compound, symmetry, method, result
Sc6Rh5In, Immm, r2SCAN, 3d orbital population per Sc atom (occupied states) 1.8; mean energy of the filled scandium 3d states measured from the Fermi level -2.44 eV; 4d orbital population per Rh atom (occupied states) 8.4; mean energy of the filled rhodium 4d states measured from the Fermi level -2.78 eV; 5s orbital population per In atom (occupied states) 1.2; mean energy of the filled indium 5s states measured from the Fermi level -6.43 eV
Ni3Cr2V(PO4)6, R3, r2SCAN+U, 3d orbital population per Ni atom (occupied states) 8.1; mean energy of the filled nickel 3d states measured from the Fermi level -2.58 eV; 3d orbital population per Cr atom (occupied states) 4.0; mean energy of the filled chromium 3d states measured from the Fermi level -2.91 eV; 3d orbital population per V atom (occupied states) 2.9; mean energy of the filled vanadium 3d states measured from the Fermi level -4.89 eV
Ca3Cu2In3, C2/m, r2SCAN, 3d orbital population per Cu atom (occupied states) 9.8; mean energy of the filled copper 3d states measured from the Fermi level -3.18 eV; 5s orbital population per In atom (occupied states) 1.5; mean energy of the filled indium 5s states measured from the Fermi level -5.38 eV; 5p orbital population per In atom (occupied states) 2.9; mean energy of the filled indium 5p states measured from the Fermi level -1.88 eV
ScTi6Sn4, R-3m, r2SCAN, 3d orbital population per Sc atom (occupied states) 1.9; mean energy of the filled scandium 3d states measured from the Fermi level -1.55 eV; 3d orbital population per Ti atom (occupied states) 2.9; mean energy of the filled titanium 3d states measured from the Fermi level -1.53 eV; 5s orbital population per Sn atom (occupied states) 1.4; mean energy of the filled tin 5s states measured from the Fermi level -7.98 eV